- amorphous SiO2 film surface with an areal OH density of 4.1/nm², reaction O-[C6H12BO2]* + MoCl5 → O-MoCl4* + [C6H12BO2]Cl at a full inhibitor layer of pinacolborane (bound by HBpin + H* → BC6H12O2* + H2; 2.8 per nm²), A = 1.45 nm², P = 10 Pa: transition-state theory on r2SCAN+rVV10 (remark: not checked against measurements; one patch of a glass that a learned potential made; the reference layer relaxed to a lower form; the slab has a lower form; with estimated vibrations) log10 of the net rate per site in s⁻¹, ignoring competing reactions (250 °C) -15.4, log10 of the net rate per site in s⁻¹, ignoring competing reactions (400 °C) -12.1, log10 of the net rate per site in s⁻¹, ignoring competing reactions (550 °C) -10.0
- bare Ru(0001) surface, reaction [C4H9S]* + Ti(NMe2)4 → NMe2* + [C4H9S]Ti(NMe2)3 (Ti(NMe2)4 = tetrakis(dimethylamido)titanium) at a full inhibitor layer of butanethiol (bound by BuSH → C4H9S* + ½ H2; 5.7 per nm²), less one molecule per cell,, A = 1.57 nm², P = 10 Pa: transition-state theory on rev-vdW-DF2//r2SCAN+rVV10 (remark: not checked against measurements; from a constrained structure, not a true saddle; the final products' energy is unknown; with estimated vibrations) log10 of the net rate per site in s⁻¹, ignoring competing reactions (150 °C) -52.4, log10 of the net rate per site in s⁻¹, ignoring competing reactions (250 °C) -43.7, log10 of the net rate per site in s⁻¹, ignoring competing reactions (350 °C) -37.8
- amorphous Si3N4 with 4.3 NH2 and 4.3 NH per nm², reaction [C5H7O2]* + Hf(NEtMe)4 → NEtMe* + [C5H7O2]Hf(NEtMe)3 (Hf(NEtMe)4 = tetrakis(ethylmethylamido)hafnium) at a full inhibitor layer of acetylacetone (enol) (bound by Hacac + NH2* → C5H7O2* + NH3; 3.4 per nm²), 1.16 nm² cell, gas at 10 Pa: transition-state theory on r2SCAN+rVV10 (remark: not checked against measurements; from a constrained structure, not a true saddle; its edge-sharing tetrahedra may be unusually reactive; one patch of a glass that a learned potential made; other bonds change too; the final products' energy is unknown; the slab has a lower form; with estimated vibrations) log10 of the net rate per site in s⁻¹, ignoring competing reactions (150 °C) -65.0, log10 of the net rate per site in s⁻¹, ignoring competing reactions (250 °C) -53.6, log10 of the net rate per site in s⁻¹, ignoring competing reactions (350 °C) -45.8